Relaxed structures from a DFT study of interstitial N at the threading screw (c-type) dislocation in AlN (P63mc)

They can include metastable forms and reference structures, such as a clean host or a free molecule. Learned potentials proposed many of the starting structures, and made any amorphous part.

The defect in the dipole's cell (Al336N337, net moment 1 μB), relaxed in r2SCAN:
673
Lattice="17.0646 -18.8737 2.4891 20.2065 18.8737 -2.4891 0 0 9.9566" pbc="T T T"
N 26.649 11.678 -1.416
N 17.371 11.691 -1.304
N 15.822 14.367 -1.256
N 20.463 11.695 -1.189
N 23.558 11.692 -1.229
N 18.911 14.411 -1.061
Al 14.228 9.909 -1.014
N 22.014 14.403 -1.026
Al 26.674 9.873 -0.879
Al 15.799 7.234 -0.823
Al 25.116 7.183 -0.768
Al 17.351 9.893 -0.753
Al 15.79 12.562 -0.79
N 20.454 17.107 -0.755
Al 18.899 7.195 -0.651
Al 23.565 9.884 -0.692
Al 25.126 12.575 -0.668
Al 17.344 4.51 -0.566
Al 23.568 4.488 -0.558
Al 22.009 7.188 -0.634
Al 20.457 9.888 -0.648
Al 18.905 12.587 -0.596
Al 22.016 12.582 -0.558
Al 20.45 4.498 -0.486
Al 17.344 15.273 -0.446
Al 20.461 15.275 -0.354
N 34.35 1.8 -0.196
N 4.915 4.513 -0.098
Al 1.805 0.886 0.117
Al 4.903 0.887 0.105
N 7.982 4.627 0.101
Al 14.112 -0.921 0.192
Al 26.514 -0.914 0.199
Al 35.955 0.881 0.183
N 31.075 1.743 0.213
N 9.336 2.086 0.179
N 32.823 4.484 0.236
Al 7.946 0.934 0.257
Al 32.777 0.869 0.352
N 9.6 7.227 0.403
Al 15.764 -3.581 0.485
Al 25.06 -3.589 0.483
Al 29.529 -1.491 0.511
Al 6.458 3.604 0.489
N 11.159 9.925 0.547
N 11.068 -4.507 0.601
N 11.159 4.521 0.589
N 29.744 -4.477 0.696
Al 11.065 1.508 0.673
N 29.707 4.5 0.66
Al 12.665 -3.531 0.821
Al 7.982 6.363 0.809
N 12.709 7.226 0.762
Al 26.591 -6.341 0.882
Al 28.027 -3.76 0.926
Al 31.299 3.547 0.943
Al 9.451 3.784 0.886
N 28.185 7.187 0.863
N 14.257 9.928 0.889
N 12.873 1.973 1.034
N 26.635 9.874 1.021
N 7.984 -4.489 1.062
N 31.379 -1.872 1.138
N 28.152 1.795 1.095
N 26.598 4.504 1.065
N 14.279 4.567 1.093
N 15.814 7.226 1.078
N 25.077 7.191 1.129
N 17.362 9.911 1.145
N 15.811 12.624 1.102
Al 11.133 -6.292 1.179
N 9.568 -1.736 1.232
Al 11.119 6.321 1.168
N 18.899 7.189 1.249
N 23.543 9.896 1.208
N 25.098 12.595 1.234
Al 9.574 -9.001 1.316
Al 29.73 -6.27 1.284
N 17.342 4.482 1.335
N 23.534 4.477 1.344
Al 29.774 6.277 1.274
N 21.992 7.186 1.267
Al 12.673 9.02 1.322
N 20.453 9.897 1.252
N 18.914 12.611 1.302
N 22.005 12.602 1.341
N 4.909 -4.477 1.358
N 20.438 4.476 1.415
N 17.371 15.318 1.442
Al 9.57 -3.62 1.517
N 6.436 -1.774 1.539
N 25.079 1.775 1.502
Al 28.184 3.63 1.501
Al 28.222 8.974 1.459
Al 14.222 11.717 1.494
N 20.463 15.304 1.544
Al 8.022 -6.306 1.554
N 15.766 1.754 1.57
N 21.986 1.77 1.643
Al 12.703 3.693 1.556
Al 26.654 6.297 1.611
Al 14.234 6.357 1.575
Al 15.785 9.022 1.629
Al 31.3 -3.62 1.674
N 3.357 -1.769 1.69
N 34.378 -1.75 1.715
Al 29.665 1.005 1.736
N 18.876 1.772 1.65
Al 25.106 8.98 1.709
Al 26.658 11.646 1.667
Al 17.332 6.304 1.809
Al 23.552 6.291 1.837
Al 18.895 8.993 1.803
Al 22.004 8.987 1.831
Al 17.345 11.698 1.77
Al 23.562 11.681 1.849
Al 15.775 14.409 1.788
Al 6.476 -3.61 1.926
Al 15.769 3.613 1.907
Al 25.104 3.607 1.907
Al 20.443 6.293 1.9
Al 20.455 11.686 1.887
N 17.297 -0.928 1.976
N 20.417 -0.922 1.954
N 23.52 -0.926 1.967
N 1.799 0.925 2.017
N 4.905 0.933 2.011
Al 18.902 14.382 2.02
Al 3.367 -3.601 2.095
N 14.091 -0.974 2.111
N 26.568 -0.917 2.064
N 29.531 -0.777 2.14
N 7.951 0.947 2.123
Al 26.612 0.923 2.136
N 35.946 0.929 2.076
Al 18.88 3.604 2.058
Al 21.993 3.6 2.058
Al 22.015 14.377 2.051
N 18.866 -3.611 2.243
Al 7.886 -0.881 2.233
Al 10.67 -0.706 2.21
Al 14.135 0.95 2.18
N 21.98 -3.609 2.251
Al 17.313 0.913 2.321
Al 20.431 0.913 2.34
Al 23.543 0.917 2.306
N 32.759 0.947 2.256
Al 20.461 17.071 2.314
N 18.867 -14.377 2.35
N 20.425 -6.294 2.427
N 15.748 -3.619 2.381
N 25.095 -3.605 2.387
Al 32.74 -0.951 2.376
Al 1.806 -0.908 2.405
Al 4.901 -0.909 2.352
Al 35.954 -0.91 2.426
N 10.979 1.011 2.439
N 6.476 3.628 2.395
N 15.74 -14.384 2.454
N 17.311 -11.693 2.526
N 20.425 -11.677 2.491
N 18.87 -8.991 2.519
N 21.979 -8.972 2.549
N 17.314 -6.302 2.485
N 23.544 -6.292 2.52
N 23.524 -11.635 2.607
N 15.762 -9.01 2.635
Al 18.864 -1.779 2.645
Al 21.971 -1.776 2.647
N 14.194 -11.692 2.705
N 25.102 -8.975 2.732
N 14.206 -6.344 2.688
N 12.636 -3.683 2.727
Al 15.737 -1.767 2.717
Al 25.062 -1.763 2.735
Al 3.355 1.784 2.694
N 9.555 3.709 2.745
N 8.028 6.341 2.709
N 26.654 -6.286 2.783
N 28.179 -3.593 2.79
Al 6.439 1.792 2.784
Al 34.389 1.756 2.844
N 31.307 3.678 2.835
Al 17.318 -15.297 2.904
Al 20.424 -15.292 2.871
N 12.642 -9.001 2.889
Al 20.424 -4.475 2.894
Al 28.159 -1.717 2.913
Al 18.876 -12.597 3.045
N 11.079 -11.69 3.001
Al 17.323 -4.481 2.956
Al 23.529 -4.47 2.97
Al 4.909 4.491 2.977
Al 14.206 -15.306 3.084
Al 21.972 -12.58 3.086
Al 17.33 -9.903 3.149
Al 20.426 -9.884 3.108
Al 18.878 -7.185 3.064
Al 21.974 -7.169 3.087
N 11.086 -6.308 3.08
Al 9.495 1.863 3.05
N 11.16 6.296 3.068
Al 15.771 -12.604 3.152
Al 23.516 -9.857 3.221
N 9.536 -8.997 3.216
Al 15.787 -7.212 3.191
N 29.784 -6.218 3.189
Al 14.24 -4.542 3.171
Al 7.978 4.536 3.231
N 29.737 6.29 3.174
N 12.711 8.996 3.222
Al 14.226 -9.904 3.331
Al 25.074 -7.174 3.267
Al 26.61 -4.469 3.255
Al 12.724 -1.96 3.313
Al 32.894 4.518 3.298
Al 12.666 -12.604 3.397
N 9.429 -3.725 3.386
Al 31.375 1.937 3.417
N 28.064 3.743 3.381
N 28.193 8.982 3.36
N 14.268 11.703 3.392
Al 26.637 -9.854 3.474
Al 12.679 -7.211 3.477
N 7.961 -6.332 3.455
N 29.617 1.398 3.545
N 12.67 3.537 3.454
N 14.248 6.287 3.469
N 26.604 6.329 3.514
Al 9.567 7.212 3.472
N 15.807 8.993 3.528
Al 11.122 -9.907 3.625
Al 28.192 -7.149 3.585
N 31.332 -3.43 3.59
N 25.083 8.993 3.61
Al 11.127 9.917 3.623
N 26.641 11.666 3.568
Al 11.103 -4.52 3.667
Al 11.076 4.513 3.686
Al 29.75 4.487 3.734
N 17.345 6.277 3.708
N 23.532 6.279 3.739
N 18.91 8.978 3.703
N 22 8.984 3.733
N 17.383 11.677 3.664
N 23.557 11.697 3.75
N 15.883 14.365 3.674
Al 9.57 -7.217 3.838
Al 29.731 -4.42 3.777
N 6.436 -3.576 3.836
N 10.966 -1.366 3.802
N 15.783 3.57 3.798
N 25.062 3.582 3.816
N 20.443 6.275 3.8
N 20.467 11.69 3.788
Al 12.663 7.209 3.85
Al 28.216 7.189 3.935
N 18.938 14.394 3.92
N 3.349 -3.571 3.994
N 26.552 0.889 4
N 18.881 3.577 3.957
N 21.977 3.573 3.958
Al 14.226 9.905 3.968
N 22.027 14.402 3.952
N 7.909 -0.864 4.08
N 14.124 0.871 4.094
Al 27.997 2.038 4.112
Al 14.198 4.499 4.147
Al 26.666 9.869 4.104
Al 7.974 -4.598 4.178
Al 9.292 -2.055 4.209
N 17.306 0.88 4.214
N 20.423 0.882 4.239
N 23.52 0.88 4.206
Al 26.608 4.579 4.194
Al 15.775 7.202 4.155
Al 25.091 7.212 4.215
Al 17.348 9.881 4.221
Al 15.815 12.562 4.167
N 20.51 17.106 4.215
N 1.806 -0.876 4.302
N 4.889 -0.874 4.251
N 32.811 -0.858 4.288
N 35.973 -0.869 4.314
Al 12.461 1.774 4.253
Al 18.887 7.188 4.325
Al 21.996 7.192 4.345
Al 20.453 9.885 4.33
Al 23.557 9.893 4.287
Al 25.126 12.578 4.31
Al 4.911 -4.505 4.437
Al 17.313 4.499 4.41
Al 23.537 4.501 4.424
Al 18.912 12.576 4.382
Al 22.018 12.583 4.42
N 18.891 -1.81 4.544
N 22.004 -1.807 4.547
Al 20.432 4.497 4.492
Al 17.387 15.27 4.518
N 15.804 -1.824 4.612
N 25.147 -1.799 4.637
N 3.382 1.811 4.594
Al 15.707 1.808 4.59
Al 25.083 1.817 4.617
Al 20.482 15.275 4.619
Al 6.441 -1.807 4.677
Al 31.247 -1.764 4.731
Al 34.399 -1.796 4.742
N 6.52 1.814 4.686
Al 18.862 1.809 4.719
Al 21.981 1.808 4.722
N 34.429 1.81 4.745
N 17.314 -15.265 4.803
N 20.429 -15.26 4.772
N 20.442 -4.496 4.795
Al 3.358 -1.807 4.774
N 28.331 -1.734 4.817
N 18.878 -12.579 4.945
N 17.33 -4.509 4.856
N 23.571 -4.489 4.874
N 9.7 1.866 4.908
N 4.939 4.502 4.88
N 14.195 -15.271 4.979
N 21.989 -12.564 4.987
N 17.328 -9.902 5.049
N 20.437 -9.88 5.009
N 18.883 -7.195 4.965
N 21.997 -7.179 4.988
Al 17.347 -0.88 5.048
Al 20.442 -0.881 5.03
Al 23.554 -0.872 5.045
N 15.761 -12.585 5.052
N 23.547 -9.862 5.12
N 15.787 -7.235 5.091
N 14.267 -4.621 5.067
N 26.706 -4.472 5.145
N 12.916 -2.079 5.146
Al 26.687 -0.829 5.099
Al 1.824 0.886 5.095
Al 4.94 0.884 5.094
N 8.058 4.525 5.121
Al 17.311 -17.095 5.214
N 14.209 -9.892 5.231
N 25.119 -7.179 5.164
Al 14.307 -0.926 5.218
Al 8.133 0.928 5.187
Al 35.994 0.883 5.156
N 32.864 4.536 5.202
N 12.654 -12.558 5.293
Al 18.887 -3.577 5.322
Al 21.992 -3.574 5.327
N 31.447 1.914 5.251
Al 18.875 -14.396 5.427
N 26.674 -9.865 5.372
N 12.65 -7.216 5.38
Al 15.791 -3.597 5.446
N 29.571 -1.001 5.354
Al 32.937 0.891 5.369
N 9.61 7.208 5.37
Al 15.77 -14.404 5.531
N 11.092 -9.9 5.525
N 28.248 -7.164 5.482
Al 20.433 -6.274 5.506
Al 25.1 -3.562 5.482
Al 6.481 3.586 5.482
N 11.156 9.897 5.522
Al 17.33 -11.702 5.603
Al 20.426 -11.685 5.568
Al 18.881 -8.987 5.596
Al 21.976 -8.968 5.629
Al 17.338 -6.289 5.559
Al 23.537 -6.267 5.601
N 11.092 -4.51 5.566
Al 29.734 1.092 5.565
N 11.179 4.514 5.579
N 29.733 4.481 5.639
Al 23.515 -11.659 5.694
Al 15.793 -9.011 5.715
N 9.541 -7.208 5.739
N 29.852 -4.43 5.678
Al 11.19 -1.496 5.65
N 12.705 7.206 5.747
Al 14.232 -11.688 5.782
Al 25.083 -8.969 5.808
Al 14.267 -6.355 5.782
Al 26.644 -6.266 5.849
Al 28.21 -3.517 5.846
Al 9.582 3.539 5.806
Al 8.019 6.304 5.78
N 28.189 7.193 5.836
Al 12.801 -3.775 5.855
N 28.037 1.873 5.949
N 14.26 9.898 5.867
Al 12.678 -9.006 5.967
N 9.383 -1.962 6.021
Al 31.374 3.63 5.971
N 14.267 4.497 6.03
N 26.648 9.893 6.003
Al 11.122 -11.695 6.085
Al 11.132 -6.31 6.145
N 7.974 -4.554 6.082
N 26.622 4.517 6.095
N 15.809 7.199 6.051
N 25.084 7.198 6.115
N 17.375 9.876 6.12
N 15.859 12.535 6.067
N 12.684 1.747 6.194
Al 11.115 6.297 6.157
Al 29.775 6.274 6.237
N 18.904 7.179 6.226
N 21.998 7.182 6.247
N 20.46 9.891 6.232
N 23.55 9.9 6.188
N 25.111 12.605 6.21
Al 9.576 -9.003 6.293
Al 29.746 -6.24 6.268
N 4.913 -4.471 6.336
N 17.343 4.482 6.313
N 23.544 4.468 6.325
Al 12.673 9.001 6.3
N 18.926 12.594 6.284
N 22.015 12.603 6.32
N 20.445 4.473 6.393
Al 28.23 8.98 6.437
N 17.387 15.293 6.428
Al 9.551 -3.682 6.54
N 25.115 1.732 6.521
N 15.814 1.781 6.494
Al 12.681 3.628 6.485
Al 28.213 3.598 6.516
Al 14.229 6.31 6.529
Al 14.235 11.686 6.458
N 20.48 15.303 6.52
Al 8.017 -6.346 6.556
N 31.674 -1.81 6.614
N 34.556 -1.769 6.639
N 6.491 -1.745 6.573
N 18.893 1.773 6.622
N 21.999 1.766 6.624
Al 26.665 6.309 6.606
Al 15.787 8.998 6.601
Al 26.683 11.678 6.645
Al 31.409 -3.655 6.707
N 3.388 -1.765 6.675
Al 25.116 8.991 6.691
Al 17.335 6.3 6.787
Al 23.56 6.287 6.816
Al 18.905 8.978 6.783
Al 22.012 8.985 6.81
Al 17.371 11.651 6.751
Al 23.575 11.686 6.827
Al 15.862 14.266 6.801
Al 6.486 -3.605 6.905
N 20.445 -0.924 6.931
N 23.565 -0.936 6.94
Al 15.776 3.616 6.884
Al 25.119 3.589 6.886
Al 20.45 6.289 6.878
Al 20.468 11.68 6.866
N 26.77 -1.016 7.024
N 17.343 -0.928 6.953
N 1.83 0.928 6.997
N 4.951 0.935 6.989
Al 18.888 3.604 7.033
Al 22.001 3.596 7.039
Al 18.925 14.37 6.994
Al 22.031 14.377 7.029
N 17.327 -17.063 7.114
Al 3.378 -3.598 7.076
N 14.303 -0.936 7.082
Al 30.215 -0.784 7.14
Al 26.734 0.912 7.121
N 35.995 0.932 7.063
N 8.158 0.982 7.108
N 18.881 -3.612 7.223
N 21.993 -3.614 7.226
Al 8.124 -0.943 7.177
Al 11.571 0.73 7.174
Al 14.361 0.891 7.191
N 18.88 -14.377 7.328
Al 4.947 -0.906 7.335
Al 17.351 0.914 7.295
Al 20.446 0.911 7.318
Al 23.561 0.907 7.289
N 32.932 0.932 7.25
Al 20.491 17.065 7.303
N 15.759 -14.377 7.431
N 20.432 -6.298 7.406
N 15.772 -3.622 7.352
N 25.107 -3.625 7.374
N 11.282 -0.987 7.406
Al 1.845 -0.906 7.385
Al 33.108 -0.893 7.391
Al 36.05 -0.908 7.41
N 6.497 3.624 7.379
N 17.319 -11.691 7.504
N 20.435 -11.683 7.47
N 18.875 -8.994 7.498
N 21.986 -8.984 7.528
N 17.322 -6.306 7.461
N 23.545 -6.3 7.5
N 23.545 -11.671 7.59
N 15.767 -9.004 7.616
Al 18.891 -1.781 7.627
Al 21.995 -1.781 7.622
N 29.828 0.958 7.56
N 14.207 -11.675 7.683
N 25.101 -8.995 7.704
N 14.222 -6.331 7.682
N 26.652 -6.336 7.736
N 12.695 -3.697 7.714
N 28.209 -3.704 7.722
Al 15.811 -1.785 7.738
Al 25.114 -1.772 7.687
Al 3.385 1.786 7.669
Al 6.511 1.774 7.72
N 9.61 3.691 7.712
N 8.039 6.347 7.672
Al 20.438 -15.293 7.848
Al 17.331 -15.295 7.881
N 12.645 -8.993 7.867
Al 17.336 -4.487 7.931
Al 20.433 -4.478 7.873
Al 34.45 1.788 7.859
N 31.322 3.614 7.862
Al 14.227 -15.296 8.049
Al 18.882 -12.598 8.024
N 11.087 -11.682 7.986
Al 18.882 -7.188 8.043
N 11.091 -6.283 8.046
Al 23.53 -4.477 7.955
Al 12.756 -1.85 8.015
Al 4.921 4.483 7.959
Al 15.778 -12.598 8.129
Al 21.982 -12.591 8.067
Al 17.334 -9.901 8.129
Al 20.429 -9.889 8.087
Al 21.977 -7.179 8.066
N 11.163 6.314 8.059
N 29.739 6.265 8.139
Al 23.524 -9.882 8.196
N 9.541 -8.98 8.195
Al 15.796 -7.208 8.179
Al 25.071 -7.198 8.238
N 29.776 -6.288 8.168
Al 14.269 -4.526 8.199
Al 26.609 -4.536 8.197
Al 28.099 -1.964 8.239
Al 31.299 1.771 8.183
Al 8.006 4.547 8.161
N 12.712 9.002 8.2
Al 14.231 -9.893 8.312
Al 9.522 1.968 8.3
Al 32.899 4.485 8.297
N 28.197 8.971 8.337
Al 12.686 -12.58 8.381
Al 26.634 -9.877 8.448
N 9.581 -3.522 8.439
N 28.2 3.519 8.418
N 12.821 3.735 8.356
N 14.288 6.342 8.43
N 14.26 11.701 8.362
Al 12.682 -7.201 8.451
N 8.002 -6.275 8.452
N 26.644 6.27 8.5
Al 9.567 7.211 8.456
N 15.816 9.012 8.503
Al 11.124 -9.898 8.605
Al 28.182 -7.185 8.564
N 31.446 -3.798 8.553
Al 11.146 4.525 8.645
N 25.097 8.978 8.588
Al 11.122 9.902 8.603
Al 11.175 -4.501 8.664
N 29.866 -1.478 8.722
Al 29.789 4.475 8.722
N 17.358 6.288 8.69
N 23.547 6.268 8.715
N 18.912 8.984 8.684
N 22.005 8.982 8.711
Al 9.587 -7.198 8.829
Al 29.744 -4.508 8.755
N 6.467 -3.561 8.796
N 11.282 1.381 8.776
N 15.815 3.584 8.795
N 25.092 3.551 8.777
N 20.453 6.276 8.779
Al 12.68 7.221 8.817
N 18.902 3.578 8.933
N 21.996 3.572 8.937
Al 28.229 7.176 8.92
N 3.369 -3.57 8.975
N 26.698 0.818 9.024
N 14.338 0.874 9.04
Al 8.055 -4.49 9.136
N 8.13 -0.861 9.092
Al 28.376 1.738 9.116
Al 26.678 4.477 9.137
Al 14.278 4.605 9.146
Al 31.552 -2.049 9.197
N 4.946 -0.872 9.228
N 32.977 -0.881 9.244
N 17.361 0.88 9.194
N 20.447 0.882 9.217
N 23.553 0.873 9.182
Al 12.958 2.064 9.177
Al 9.794 -1.767 9.252
N 1.83 -0.878 9.284
N 36.007 -0.88 9.312
Al 4.941 -4.494 9.412
N 18.856 -1.809 9.527
N 21.96 -1.813 9.52
Al 6.548 -1.801 9.592
N 15.722 -1.809 9.64
N 25.024 -1.83 9.579
N 3.354 1.814 9.569
N 6.444 1.831 9.616
Al 15.812 1.814 9.63
Al 25.156 1.795 9.559
N 20.442 -15.259 9.748
Al 3.396 -1.805 9.746
Al 18.897 1.812 9.706
Al 22.008 1.808 9.698
N 17.327 -15.26 9.781
N 17.301 -4.502 9.834
N 20.42 -4.498 9.774
Al 34.465 -1.82 9.779
N 18.878 -12.576 9.924
N 18.869 -7.193 9.944
N 23.528 -4.508 9.854
N 12.541 -1.858 9.873
N 14.216 -15.261 9.951
N 15.763 -12.578 10.03
N 21.99 -12.572 9.967
N 17.319 -9.892 10.029
N 20.43 -9.883 9.988
N 21.98 -7.188 9.965
Al 17.305 -0.878 10.038
Al 20.414 -0.881 10.01
Al 23.497 -0.878 10.02
N 23.535 -9.876 10.094
N 15.759 -7.207 10.076
N 25.081 -7.226 10.138
N 26.584 -4.627 10.092
N 14.185 -4.52 10.09
N 27.849 -2.12 10.057
Al 17.341 -17.087 10.195
N 14.202 -9.892 10.212
N 12.653 -12.582 10.281
N 12.635 -7.207 10.349
Al 18.866 -3.577 10.3
Al 21.968 -3.576 10.307
Al 18.884 -14.393 10.406
N 26.666 -9.875 10.351
Al 15.781 -14.393 10.508
Al 20.427 -11.687 10.547
N 11.09 -9.903 10.504
N 28.22 -7.192 10.47
Al 17.323 -6.282 10.542
Al 20.421 -6.275 10.484
Al 17.329 -11.695 10.582
Al 18.875 -8.985 10.575
Al 21.97 -8.974 10.605
Al 23.52 -6.281 10.575
Al 23.517 -11.667 10.664
Al 15.779 -8.996 10.694
N 9.543 -7.202 10.725
Al 14.229 -11.693 10.762
Al 25.067 -8.994 10.787
Al 14.225 -6.301 10.754
Al 12.673 -8.998 10.945
Al 11.12 -11.702 11.057
N 17.3 -17.065 12.096
